Calculated properties

Crystal & Space group & Case & Theory & Remark & Formation energy from the elements [eV/atom] & experiment \\
\hline
Al$_6$AsSb$_5$ & Cm, no. 8 & - & DFT-PBEsol & - & -0.15 & - \\
ZrTiO4 & P21/m & - & DFT-r2SCAN & doubtful: it includes the strain energy of another functional's geometry & -3.50 & ZrTiO4 (Pbcn): formation enthalpy = -2024.1 kJ/mol, or -3.4964 eV/atom (298 K) \\
NiCoCu & I4mm, no. 107 & - & PET-OMat-S (machine-learned potential) & - & 0.06 & - \\
Cu$_3$Ag$_3$N$_2$ & P-4m2, no. 115 & - & PBEsol+D3 & doubtful: it includes the strain energy of another functional's geometry & 0.58 & - \\
AlZn$_3$Pt$_3$Si & Amm2, no. 38 & - & DFT-PBE & - & -0.47 & - \\
TlBi & R-3m & - & DFT-PBEsol & - & 0.03 & - \\
Ti$_2$CTe$_2$ & I4/mmm, no. 139 & - & DFT-PBE & doubtful: it includes the strain energy of another functional's geometry & -0.47 & - \\
Ni$_2$Pt$_2$GeSi$_3$ & Pm, no. 6 & - & DFT-PBEsol & doubtful: it includes the strain energy of another functional's geometry & -0.58 & - \\
tetragonal Pb$_2$CsBr$_5$ & - & - & PET-OMAD-S (machine-learned potential) & - & -1.28 & - \\
Pd$_3$Rb$_2$Te$_4$ & Fddd, no. 70 & - & DFT-PBE & doubtful: it includes the strain energy of another functional's geometry & -0.59 & - \\
SrPbTi2O6 & P4mm & - & revPBE & doubtful: it includes the strain energy of another functional's geometry & -2.54 & - \\
Hf3Nb3C2N4 & C2/m & C2/m order with 50% unlike pairs & optB88-vdW & - & -1.53 & - \\
NbTiN$_2$ & C2/m, no. 12 & - & DFT (LDA) & - & -1.77 & - \\
AlInSc$_2$N$_4$ & Pmmm, no. 47 & - & DFT (LDA) & - & -1.50 & - \\
vacancy-ordered double perovskite PbCs$_2$Cl$_6$ & - & - & DFT-PBE & - & -1.38 & - \\
NbScCa$_2$O$_6$ & P4/mmm, no. 123 & - & DFT-PBE & doubtful: it includes the strain energy of another functional's geometry & -2.98 & - \\